Calculated properties

Calculations on a neutral Sn antisite on the Te site (SnTe) (next to 6 Sn) in Sn2GeSeTe2 (P3m1, No. 156) (calculated in a cell of 24 atoms) with DFT (PBEsol) yield an average outward displacement of the defect's nearest neighbors of -0.111 Å and a maximum atomic displacement in the host lattice of 0.134 Å.
With DFT (PBE), we obtain for the neutral Mg vacancy (VMg) in half-Heusler MgCuBi (24 atoms per supercell, pure elements as reference) (remark: doubtful: it includes the strain energy of another functional's geometry) a defect formation energy of 0.48 eV.
Calculations on a freestanding sheet of ordered SnTe1.25S0.25Se0.5 with DFT (PBEsol) yield an average distance from each atom to its closest neighbor of 2.776 Å, a vertical height h between the lowest and highest atoms of 3.727 Å, a unit-cell parameter a of 3.861 Å, a lattice parameter b of 13.78 Å, a mean separation ⟨d⟩ between sulfur and its 3 closest neighbors of 2.623 Å and a mean separation ⟨d⟩ between tellurium and its 3 closest neighbors of 2.914 Å.
With DFT (PBEsol), we obtain for orthorhombic lithium superoxide a density of states within about 0.4 eV of the Fermi energy of 0.541 states/eV per atom.
With MACE-MPA-0 (machine-learned potential), we obtain for Mn3Sn (P63/mmc, No. 194) a V/N of 13.9 A^3/atom.
Calculations on a neutral interstitial H atom (H(i)) in ordered Sc0.5Al0.5N (R-3m, No. 166) (28 atoms per supercell, pure elements as reference) with DFT (PBEsol) yield a defect formation energy of 1.83 eV.
Calculations on a neutral Si antisite on the Sn site (SiSn) in ordered Sn0.5Ge0.25Si0.25O2 (C2/m, No. 12) (36 atoms per supercell, pure elements as reference) with SevenNet-l3i5 (machine-learned potential) yield a defect formation energy of -2.28 eV.
Calculations on a Cu substitutional on Mn (CuMn) in Mg3MnTe4 (P-4m2, No. 115) (substituted fraction x = 1/4) with DFT (PBE) yield a M_tot per cell of 3.998 μB and a largest local magnetic moment (spin contribution) of 4.155 μB.